{"formula": "K₂SrTiO₄", "sg": "Pmn2₁, #31", "xc": "DFT (r2SCAN)", "ΔHf [eV per atom]": -2.7}
{"formula": "BiGaTi₂S₆", "sg": "P2₁/m, #11", "xc": "DFT (r2SCAN)", "ΔHf [eV per atom]": -1.1}
{"formula": "Ba₃Ge₄Si₂", "sg": "C2/m, #12", "xc": "DFT (r2SCAN)", "ΔHf [eV per atom]": -0.5}
{"formula": "CaCoSi₃", "sg": "Cmmm, #65", "xc": "DFT (r2SCAN)", "ΔHf [eV per atom]": -0.4}